r2SCAN+rVV10 run on unsupported 12-cation-layer (011) slab cleaved from ferroelectric o-Hf₀.₅Zr₀.₅O₂ (Pca21), P along c, Hf and Zr ordered on alternate planes, 1×2 in-plane supercell, transfer of 1 O²⁻ per 75 Å² from the negative side to the positive side (remark: not checked against measurements) finished: change from the bulk in the spacing between cation layers 7 and 8 (counted from the polarization's positive face) = -0.4 %, change from the bulk in the spacing between cation layers 8 and 9 (counted from the polarization's positive face) = 0.9 %, change from the bulk in the spacing between cation layers 9 and 10 (counted from the polarization's positive face) = -1.3 %, change from the bulk in the spacing between cation layers 10 and 11 (counted from the polarization's positive face) = 5.0 %, change from the bulk in the spacing between cation layers 11 and 12 (counted from the polarization's positive face) = -9.8 %
DFT (LDA) run on rock salt GaN with Sc on 16.7% of the cation sites, stress-free, one quasi-random Ga40Sc8N48 cell (remark: the same calculation in r2SCAN+rVV10 missed its lab check) finished: energy relative to the wurtzite phase = 585.2 meV per formula unit
r2SCAN+rVV10 run on adsorbate-free Mo(110), reaction AlCl3 → AlCl2* + Cl* (dissociative adsorption), cell cross-section 1.12 nm² parallel to the surface (remark: not checked against measurements) finished: adsorption energy before reaction (negative if bound) = -2.73 eV
r2SCAN ΔSCF on HSE06 geometries run on Si₃N₄/Si(001), Si atom (bonded to 1 H at 1.48 Å and 3 Si at 2.31 to 2.33 Å; bonded to the added H; 5.4 Å into the Si from the interface) at a Si vacancy with added 2 H (charge 0; 4.3 Å into the Si from the interface) in a stack (remark: atoms' shifts narrowly missed their lab check; one small model of the interface; the frozen core made Si's shifts 12% too large in test molecules) finished: core-level Si 2p binding-energy shift (relative to the same atom without the defect) = -0.11 eV
r2SCAN with semicore states run on a-InGaO (In:Ga = 1:1), O atom (bonded to 3 In and 1 Ga at 1.96 to 2.21 Å), defect-free, melt-quenched sample 3 (remark: such values missed their lab check; a learned potential made the glass) finished: quadrupole coupling C_Q of ¹⁷O = 2.97 MHz
r2SCAN molecular dynamics run on bare 4H-SiC(11-20), recoil ejection of C from the surface, 10.97 eV primary knock-on atom C in the topmost position, 3 C–Si bonds to the slab, directed along the normal toward vacuum, 1.07 nm² cell, 0 K, one simulation finished: kinetic energy of the C along the normal (at 55.41 fs) = 0.48 eV
r2SCAN on r2SCAN+rVV10 geometries run on bare Si(100), with buckled dimers (p(2×2)), Cl atom (in Cl2Nb; bonded to Nb; one of 2 alike) of reacted NbCl5 (split into Cl2Nb (on Si) and 3 × Cl (on Si)), coverage 0.85 per nm² (remark: other products may be lower) finished: Bader charge of Cl (ground state) = -0.49 e, range of the initial-state Cl 2p3/2 shifts over the like atoms (highest less lowest) = 0.33 eV
hybrid DFT (HSE06) run on O vacancy with added Cl near the amorphous HfO₂/amorphous In₂O₃ interface, in the amorphous In₂O₃, 2.4 Å away from interface 1 (remark: one site in one model; the glass itself may hold the carrier; includes a wider rearrangement of the stack; this method missed its lab check) finished: transition level above valence band of amorphous In2O3 (+3/+1) = 1.11 eV